{"compound": "Hf5C2N3", "space_group": "R-3m", "system": "(100) surface, 8.4 Å film", "method": "DFT-PBE", "avg. NN distance rNN [Å]": 2.142, "geometric slab thickness excluding atomic radii [Å]": 7.381, "minimum atomic pair distance r_min [Å]": 2.004}
{"compound": "TiTaSi2 (1 0 0)", "space_group": "Immm, no. 71", "system": "film 3.5 angstroms in thickness", "method": "DFT-PBEsol", "avg. NN distance rNN [Å]": 2.544, "geometric slab thickness excluding atomic radii [Å]": 1.952, "minimum atomic pair distance r_min [Å]": 2.534}
{"compound": "rocksalt AlAs (0 0 1)", "space_group": "Fm-3m, no. 225", "system": "film 13.1 angstroms in thickness", "method": "DFT-PBEsol", "avg. NN distance rNN [Å]": 2.577, "geometric slab thickness excluding atomic radii [Å]": 10.76, "minimum atomic pair distance r_min [Å]": 2.529}
{"compound": "Nb2CrMnP2", "space_group": "Pmn21", "system": "(100) surface, 5.3 Å film", "method": "DFT-PBEsol", "avg. NN distance rNN [Å]": 2.387, "geometric slab thickness excluding atomic radii [Å]": 3.717, "minimum atomic pair distance r_min [Å]": 2.281}
{"compound": "Au (1 1 1)", "system": "film 9.4 angstroms in thickness", "method": "DFT-PBEsol", "avg. NN distance rNN [Å]": 2.878, "geometric slab thickness excluding atomic radii [Å]": 7.053, "minimum atomic pair distance r_min [Å]": 2.869}
{"compound": "TiSi", "system": "slab cut parallel to the (010) plane, approx. thickness 13 Å, Ta instead of the outermost Ti", "method": "DFT-PBE", "avg. NN distance rNN [Å]": 2.634, "thickness excluding van der Waals radii [Å]": 10.74, "nearest-neighbour distance from a substitution site to the rest of the slab [Å]": 2.634}
{"compound": "Ta3N5 (0 0 1)", "space_group": "Cmcm, no. 63", "system": "film 15.4 angstroms in thickness", "method": "DFT-PBEsol", "avg. NN distance rNN [Å]": 1.965, "geometric slab thickness excluding atomic radii [Å]": 14.15, "minimum atomic pair distance r_min [Å]": 1.842}
{"compound": "Pt3Ge (0 1 0)", "space_group": "C2/m, no. 12", "system": "film 7.8 angstroms in thickness", "method": "DFT-PBEsol", "avg. NN distance rNN [Å]": 2.457, "geometric slab thickness excluding atomic radii [Å]": 7.179, "minimum atomic pair distance r_min [Å]": 2.390}
{"compound": "Zr4CN3 (11-20)", "space_group": "R-3m, no. 166", "system": "film 4.9 angstroms in thickness", "method": "DFT-PBE", "avg. NN distance rNN [Å]": 2.218, "geometric slab thickness excluding atomic radii [Å]": 3.341, "minimum atomic pair distance r_min [Å]": 2.166}
{"compound": "AlSb (1 1 0)", "system": "film 4.4 angstroms in thickness", "method": "DFT-PBEsol", "avg. NN distance rNN [Å]": 2.621, "geometric slab thickness excluding atomic radii [Å]": 2.749, "minimum atomic pair distance r_min [Å]": 2.621}
{"compound": "costibite CoSbS (1 0 0)", "space_group": "Pmn2_1, no. 31", "system": "film 3.6 angstroms in thickness", "method": "DFT-PBEsol", "avg. NN distance rNN [Å]": 2.238, "geometric slab thickness excluding atomic radii [Å]": 2.545, "minimum atomic pair distance r_min [Å]": 2.117}
{"compound": "CrAs", "system": "(010) film, about 7 Å thick, with Sb for the outermost As", "method": "DFT-PBE", "avg. NN distance rNN [Å]": 2.518, "thickness excluding van der Waals radii [Å]": 6.447, "nearest-neighbour distance from a substitution site to the rest of the slab [Å]": 2.675}
{"compound": "Cu2Ni3Sn2 (0 0 1)", "space_group": "C2/m, no. 12", "system": "film 4.8 angstroms in thickness", "method": "DFT-PBE", "avg. NN distance rNN [Å]": 2.424, "geometric slab thickness excluding atomic radii [Å]": 3.074, "minimum atomic pair distance r_min [Å]": 2.358}
{"compound": "Ta2GeSi3", "space_group": "Amm2", "system": "(010) surface, 7.0 Å film", "method": "DFT-PBEsol", "avg. NN distance rNN [Å]": 2.637, "geometric slab thickness excluding atomic radii [Å]": 4.961, "minimum atomic pair distance r_min [Å]": 2.569}
{"compound": "ordered InTe0.5S0.5", "system": "two-dimensional structure", "method": "DFT-PBE", "avg. NN distance rNN [Å]": 2.635, "thickness excluding van der Waals radii [Å]": 5.846, "lattice constant a [Å]": 4.143, "cell length b [Å]": 7.112, "average distance d_avg from Te to the 3 nearest atoms [Å]": 2.848, "average distance d_avg from S to the 3 nearest atoms [Å]": 2.577}
{"compound": "B2NP (11-20)", "space_group": "R3m, no. 160", "system": "film 7.3 angstroms in thickness", "method": "DFT-PBE", "avg. NN distance rNN [Å]": 1.636, "geometric slab thickness excluding atomic radii [Å]": 6.632, "minimum atomic pair distance r_min [Å]": 1.480}
{"compound": "MgSiN2", "space_group": "P3m1", "system": "(11-20) surface, 6.2 Å film", "method": "DFT-PBEsol", "avg. NN distance rNN [Å]": 1.763, "geometric slab thickness excluding atomic radii [Å]": 5.177, "minimum atomic pair distance r_min [Å]": 1.630}
{"compound": "Ta5VC6 (1 0 0)", "space_group": "C2/m, no. 12", "system": "film 13.2 angstroms in thickness", "method": "DFT (LDA)", "avg. NN distance rNN [Å]": 2.119, "geometric slab thickness excluding atomic radii [Å]": 11.05, "minimum atomic pair distance r_min [Å]": 2.027}
{"compound": "θ-Al2Cu", "space_group": "I4/mcm", "system": "(100) surface, 9.0 Å film", "method": "DFT-r2SCAN", "avg. NN distance rNN [Å]": 2.464, "geometric slab thickness excluding atomic radii [Å]": 7.271, "minimum atomic pair distance r_min [Å]": 2.406}
{"compound": "Y2AlSi2 (1 0 0)", "space_group": "Immm, no. 71", "system": "film 10.2 angstroms in thickness", "method": "DFT-PBE", "avg. NN distance rNN [Å]": 2.685, "geometric slab thickness excluding atomic radii [Å]": 8.242, "minimum atomic pair distance r_min [Å]": 2.416}
{"compound": "ThSb", "space_group": "Fm-3m", "system": "(001) surface, 9.4 Å film", "method": "DFT-r2SCAN", "avg. NN distance rNN [Å]": 3.103, "geometric slab thickness excluding atomic radii [Å]": 6.747, "minimum atomic pair distance r_min [Å]": 3.004}
{"compound": "CsPbBr3 (1 0 0)", "space_group": "I4/mcm, no. 140", "system": "film 4.0 angstroms in thickness", "method": "DFT (LDA)", "avg. NN distance rNN [Å]": 2.984, "geometric slab thickness excluding atomic radii [Å]": 2.519, "minimum atomic pair distance r_min [Å]": 2.825}
{"compound": "PtGe4", "space_group": "P4/nbm", "system": "(001) surface, 9.7 Å film", "method": "DFT-PBEsol", "avg. NN distance rNN [Å]": 2.577, "geometric slab thickness excluding atomic radii [Å]": 7.477, "minimum atomic pair distance r_min [Å]": 2.548}
{"compound": "NbAs2 (1 1 0)", "space_group": "C2/m, no. 12", "system": "film 9.3 angstroms in thickness", "method": "DFT-PBEsol", "avg. NN distance rNN [Å]": 2.582, "geometric slab thickness excluding atomic radii [Å]": 8.432, "minimum atomic pair distance r_min [Å]": 2.435}